Calculated properties

| Formula | Symmetry | Theory | Volumetric mass density [g/cc] | Energy above the convex hull of competing phases [meV atom⁻¹] | Atomization energy per atom [eV atom⁻¹] | D(EF) [per eV per atom] |
|---|---|---|---|---|---|---|
| niobium selenide Nb2Se | C2/m, #12 | r2SCAN+rVV10 | 7.90 | -18 | 6.05 | 0.51 |